Simulation summary

In2GaPAs2 in P3m1, +1% uniaxial strain along [0001] by DFT-PBEsol => unit-cell parameter a 4.147 Å, unit-cell parameter c 10.31 Å, density 5.194 g/cm^3, avg. NN distance r_NN 2.514 Å, shortest center-to-vertex distance in the In coordination polyhedron 2.550 Å, maximum distance from In to its first-shell neighbors 2.655 Å
tetragonal Rb4Cd2CS2 in P4/mmm, #123, at 1.5 GPa by DFT-PBEsol => DOS near E_F (about ±0.2 eV) 0.471 states/eV per atom
orthorhombic PtCuAl4 in Cmmm, #65, at 12 GPa by DFT (r2SCAN) => maximum distance from Pt to its first-shell neighbors 2.803 Å, relative volume variation -8.053 %
orthorhombic Ba2SI2 in Ibam, #72, -1.5% uniaxial strain along [010] by PBE+D3 => calculated band gap 2.81 eV
trigonal BaMg2Bi2 in P-3m1, #164 by DFT (LDA) => enthalpy of formation -0.70 eV per atom
rhombohedral V2MoNiSi2 in R3m, #160 by PET-OMat-S (machine-learned potential) => lowest optical phonon frequency at Γ (imaginary shown as negative) 117.0 cm-1
tetragonal NbW2 in I4/mmm, #139 by DFT-PBE => Debye characteristic temperature from elastic data 357.6 K
Rb6NiO4 in P63mc by PBE+U => enthalpy of formation -1.16 eV per atom
MgZnO2 in R3m by DFT-PBEsol => static dielectric constant 7.7
monoclinic GeCSi6 in Cm, #8 by DFT (r2SCAN) => shortest center-to-vertex distance in the Si coordination polyhedron 1.928 Å, maximum distance from Si to its first-shell neighbors 2.454 Å
tetragonal tin tetrafluoride (SnF4) in I4/mmm, #139, at 2 GPa by optB88-vdW => calculated band gap 3.41 eV
trigonal W2SSe2Te in P3m1, #156 by HSE06@PBE => calculated direct band gap 1.245 eV